{"formula": "dissociation of adsorbed CHCHNH₂ into CHCHNH* and H* on Al-terminated NiAl(100)", "xc": "r2SCAN+rVV10//rev-vdW-DF2", "remark": "not checked against measurements", "reaction energy (each species adsorbed separately) [eV]": -0.45}
{"formula": "Ir(111) at a terrace loading of 8.8 O/nm²", "case": "etch step *IrO2 + *O → IrO3(g) (the Ir is an adatom, and takes O from the terrace), 1.02 nm² cell", "xc": "r2SCAN+rVV10", "remark": "not checked against measurements; its electronic state is in doubt; the open-shell product is less sure", "reaction energy (to the separated products) [eV]": 2.51, "desorption energy of the gaseous product [eV]": 2.61, "desorption energy of the gaseous product (from its lowest adsorbed form found) [eV]": 2.91}